When chalcopyrite CuBSe$_{2}$ is calculated with an optimally tuned hybrid (PBE-based, with a spin-orbit correction), the theoretical direct–fundamental bandgap difference (optimally tuned hybrid functional) is 0.00 eV.
We ran an optimally tuned hybrid (PBE-based, with a spin-orbit correction) on indium niobium oxide (InNb$_{3}$O$_{9}$) in P2$_{1}$, no. 4 and found that its theoretical direct–fundamental bandgap difference (optimally tuned hybrid functional) is 0.12 eV.
When barium platinate in P6$_{3}$mc, no. 186 is calculated with an optimally tuned hybrid (PBE-based, with a spin-orbit correction), the theoretical direct–fundamental bandgap difference (optimally tuned hybrid functional) is 0.04 eV.
When pentafluorophosphorane in P6$_{3}$/mmc, no. 194 is calculated with an optimally tuned hybrid (PBE-based), the theoretical direct–fundamental bandgap difference (optimally tuned hybrid functional) is 0.00 eV, the tuned short-range Fock exchange fraction α is 56.1 % and the Wannier spread Ω of the orbital used for tuning is 2.95 Å².
We ran an optimally tuned hybrid (PBE-based, with a spin-orbit correction) on cesium yttrium copper sulfide (CsY$_{2}$CuS$_{4}$) in Cmcm, no. 63 and found that its theoretical direct–fundamental bandgap difference (optimally tuned hybrid functional) is 0.04 eV.
We ran an optimally tuned hybrid (PBE-based, with a spin-orbit correction) on diyttrium trichloride in C2/m, no. 12 and found that its theoretical direct–fundamental bandgap difference (optimally tuned hybrid functional) is 0.14 eV.
When cesium lutetium cadmium telluride (CsLuCdTe$_{3}$) in Cmcm, no. 63 is calculated with an optimally tuned hybrid (PBE-based, with a spin-orbit correction), the theoretical direct–fundamental bandgap difference (optimally tuned hybrid functional) is 0.06 eV.
When La3CuSnSe7 in P63 is calculated with an optimally tuned hybrid (PBE-based, with a spin-orbit correction), the theoretical direct–fundamental bandgap difference (optimally tuned hybrid functional) is 0.08 eV.